Calculated properties

[DFT-PBEsol] Ti3MoIr2 (Cmmm), biaxial ε_∥ = +0.5%, (001) plane (remark: without LO-TO splitting): highest Γ-point phonon frequency = 293 cm⁻¹
[DFT-PBEsol] ordered VCoSi0.25Ge0.75 (P-43m), 4 GPa: lowest zone-centre optic mode frequency (negative when imaginary) = 154.1 cm⁻¹